* monoclinic Lu₂Hf₂O₇ (lutetium hafnium oxide) (No. 12), holes: HSE06 + SOC Seebeck coefficient α for a doping density of 1e+18/cm³ at 900 K 820 uV/K, Seebeck coefficient α for a doping density of 1e+19/cm³ at 900 K 622 uV/K, Seebeck coefficient α for a doping density of 1e+20/cm³ at 900 K 425 uV/K, Seebeck coefficient α for a doping density of 1e+21/cm³ at 900 K 235 uV/K
* orthorhombic YPtGe₂ (yttrium platinum germanide) (No. 71), electron transport: HSE06 + SOC Seebeck coefficient α for a doping density of 1e+21/cm³ at 900 K 9 uV/K
* trigonal ordered Mg₀.₂Zn₀.₈Te (No. 156), electron transport: HSE06 + SOC Seebeck coefficient α for a doping density of 1e+18/cm³ at 900 K -449 uV/K, Seebeck coefficient α for a doping density of 1e+19/cm³ at 900 K -268 uV/K, Seebeck coefficient α for a doping density of 1e+20/cm³ at 900 K -158 uV/K
* Ca3Ga2As4 (Pnnm), holes: r2SCAN + SOC (remark: The undoped crystal's own electrons and holes change the coefficient by 10 μV/K or more up to 10¹⁸ per cm³ at 600 K and up to 10¹⁹ at 900 K, and the second set's often at heavier doping and lower temperature too. Those values, of which some even have their sign reversed, hang on the gap, and on giving electrons and holes the same relaxation time. r2SCAN usually makes a gap too narrow. HSE06 gives these bands a gap of 0.77 eV) Seebeck coefficient α for a doping density of 1e+18/cm³ at 900 K -6 uV/K
* rhombohedral As2 Ge3 Te6 (No. 166), electron transport: r2SCAN + SOC (remark: The undoped crystal's own electrons and holes change the coefficient by 10 μV/K or more up to 10¹⁸ per cm³ at 300 K, up to 10²⁰ at 600 K and up to 10²⁰ at 900 K, and the second set's often at heavier doping and lower temperature too. Those values, of which some even have their sign reversed, hang on the gap, and on giving electrons and holes the same relaxation time. r2SCAN usually makes a gap too narrow) Seebeck coefficient α for a doping density of 1e+18/cm³ at 900 K 20 uV/K, Seebeck coefficient α for a doping density of 1e+19/cm³ at 900 K -2 uV/K, Seebeck coefficient α for a doping density of 1e+20/cm³ at 900 K -163 uV/K, Seebeck coefficient α for a doping density of 1e+21/cm³ at 900 K -150 uV/K
* inverse spinel MgGa2O4 (Imma), holes: HSE06 + SOC Seebeck coefficient α for a doping density of 1e+18/cm³ at 900 K 873 uV/K, Seebeck coefficient α for a doping density of 1e+19/cm³ at 900 K 674 uV/K, Seebeck coefficient α for a doping density of 1e+20/cm³ at 900 K 476 uV/K, Seebeck coefficient α for a doping density of 1e+21/cm³ at 900 K 285 uV/K
* Sn4GeTe4Se (R3m), holes: r2SCAN + SOC (remark: The undoped crystal's own electrons and holes change the coefficient by 10 μV/K or more up to 10¹⁸ per cm³ at 300 K, up to 10¹⁹ at 600 K and up to 10²⁰ at 900 K, and the second set's often at heavier doping and lower temperature too. Those values, of which some even have their sign reversed, hang on the gap, and on giving electrons and holes the same relaxation time. r2SCAN usually makes a gap too narrow. HSE06 gives these bands a gap of 0.17 eV) Seebeck coefficient α for a doping density of 1e+18/cm³ at 900 K -15 uV/K
* 15R-SiC (No. 160), electron transport: r2SCAN + SOC Seebeck coefficient α for a doping density of 1e+20/cm³ at 900 K -226 uV/K
* monoclinic Mg1 O11 P4 (No. 14), electron transport: HSE06 + SOC Seebeck coefficient α for a doping density of 1e+18/cm³ at 900 K -559 uV/K, Seebeck coefficient α for a doping density of 1e+19/cm³ at 900 K -361 uV/K, Seebeck coefficient α for a doping density of 1e+20/cm³ at 900 K -174 uV/K